With vdW-DF2, we obtain for a Ge atom occupying an In lattice site (GeIn) in indium aluminum antimonide (InAl5Sb6) (P3m1, trigonal) (1 in 4) (remark: doubtful: the moment doesn't fit the electron count, so bands are partly filled on this k-mesh) a theoretical E_LUMO − E_HOMO of 0.000 eV.
With rVV10, we obtain for a neutral Se vacancy (Vac(Se)) (next to 3 Mn and 1 V) in manganese vanadium selenide (MnVSe3) (Pm, monoclinic) (30-atom cell, from the pure elements) (remark: doubtful: the cells may be in different spin or electronic states, so their differences needn't come from the stated change) a formation enthalpy of 2.17 eV.
With DFT (r2SCAN), we obtain for a neutral In vacancy (site 1 of 3) in In3Ga4AlN8 (P3m1) (48-atom cell) a total magnetic moment per cell of 2.984 μ_B and a maximum local spin moment of 0.627 μ_B.
Calculations on a F atom occupying an O lattice site (FO) (site 3 of 4) in CuPdP2O7 (C2, monoclinic) (1 in 21) with DFT (PBEsol) (remark: not the ground state; doubtful: the average over energy may be far from the value at the Fermi level itself, and can even change the other way) yield a DOS within ~0.4 eV of E_F of 0.180 states/eV per atom and an electron spin polarization in an energy window around E_F of -69.75 %.
Calculations on intermetallic Mg3Au2Ag2 (R-3m, rhombohedral) with MACE-MPA-0 (machine-learned potential) yield a lowest optical-branch frequency at the BZ center (negative for an imaginary mode) of 49.05 cm-1.
With DFT (PBEsol), we obtain for indium gallium aluminum nitride (InGaAl6N8) (P3m1, trigonal) an E_form of -1.17 eV/atom.
With DFT (PBEsol), we obtain for Co substituting for Fe in Nb6FeSn (Pm-3) (1 in 4) a DOS within ~0.4 eV of E_F of 1.019 states/eV per atom, an electron spin polarization in an energy window around E_F of 13.29 % and a maximum local spin moment of 1.165 μ_B.
Calculations on neutral interstitial H (H(i)) in Al5InAs5Sb (Cm, monoclinic) (36-atom cell) with DFT (r2SCAN) yield a maximum host-atom displacement of 0.523 angstrom.
Calculations on sodium osmium oxide (NaOsO3) (Pnma, orthorhombic) with TM yield a DOS within ~0.4 eV of E_F of 0.634 states/eV per atom.
Calculations on a (110) slab of scandium bismuth telluride (Sc3BiTe2) (I4/mmm, tetragonal) (11.7 Å film) with hybrid DFT (HSE06) yield a theoretical bandgap of 0.00 eV.
With hybrid DFT (HSE06), we obtain for a (010) slab of lead cadmium zinc selenide (PbCd2ZnSe4) (Cm, monoclinic) (6.4 Å film) an IP of 5.68 eV.
With DFT (PBEsol), we obtain for a neutral Pb-on-Th antisite in Rb2ThPbS4 (P2/m) (32-atom cell) (remark: doubtful: the moment doesn't fit the electron count, so bands are partly filled on this k-mesh) a total magnetic moment per cell of 0.752 μ_B and a maximum local spin moment of 0.097 μ_B.
Calculations on neutral P on the Hf site (PHf) in ordered Hf0.25Zr0.75P (Pm-3m, cubic) (32-atom cell) with DFT (r2SCAN) yield a mean radial displacement of the defect's first coordination shell (positive outward) of -0.172 angstrom and a maximum host-atom displacement of 0.172 angstrom.
With BEEF-vdW, we obtain for neutral interstitial Ar (Ar(i)) in intermetallic SrPd2In (P6_3/mmc, hexagonal) (32-atom cell, from the pure elements) (remark: doubtful: it includes the strain energy of another functional's geometry) a formation enthalpy of 2.68 eV.
With hybrid DFT (HSE06), we obtain for Y2ZnGeN4 (Pm) a theoretical largest E_g near the Fermi energy of 1.796 eV and a theoretical E_LUMO − E_HOMO of 1.796 eV.
With r2SCAN+SOC, we obtain for a neutral Nb vacancy (VNb) (14-fold site) in intermetallic Ta2Nb2W7Mo (P3m1, trigonal) (36-atom cell, from the pure elements) (remark: doubtful: it includes the strain energy of another functional's geometry) a formation enthalpy of 4.45 eV.
With DFT (r2SCAN), we obtain for intermetallic SrAu2ZnGa (F222, orthorhombic) a DOS within ~0.4 eV of E_F of 0.425 states/eV per atom.
With r2SCAN+rVV10, we obtain for a (100) slab of indium gallium aluminum phosphide (InGaAl2P4) (I-42m, tetragonal) (5.6 Å film) a theoretical E_g^dir of 1.354 eV.
With DFT (r2SCAN), we obtain for ordered InTe0.25S0.75 (Fmm2, orthorhombic) a theoretical bandgap of 0.25 eV.
With SG4, we obtain for a (010) slab of titanium zinc germanide (Ti2ZnGe3) (Amm2, orthorhombic) (7.3 Å film) (remark: doubtful: the cells may differ in a second way, such as a distortion that only some of them made, so their differences needn't come from the stated change) an E_vac − E_F of 3.80 eV.
With DFT (r2SCAN), we obtain for a Pd atom occupying an Al lattice site (PdAl) (12-fold site) in intermetallic Fe5Al8 (I-43m, cubic) (1 in 16) (remark: doubtful) a total magnetic moment per cell of 18.82 μ_B.
With r2SCAN+SOC, we obtain for the (101) surface of ZrTa5Nb4 (P4/mmm) (9.7 Å film) an E_vac − E_F of 3.69 eV.
With r2SCAN+D3(BJ), we obtain for neutral Ba on the Zr site (BaZr) in ZrBaSiO5 (C2/c, monoclinic) (32-atom cell) a total magnetic moment per cell of 2 μ_B and a maximum local spin moment of 0.566 μ_B.
With DFT (PBEsol), we obtain for HfZrSn2S8 (I-4m2) an E_form of -0.86 eV/atom.